Within GGA-PBEsol, a single W adatom at a close-packed step of V(110) (remark: the adatom is metastable, as it's lower once it enters or rearranges the surface) is found to have a distance to the nearest V atom (at the step's foot) of 2.32 Å, a Bader charge (at the step's foot) of -0.77 e and a magnitude of its Hirshfeld spin moment (at the step's foot) of 0.00 μB.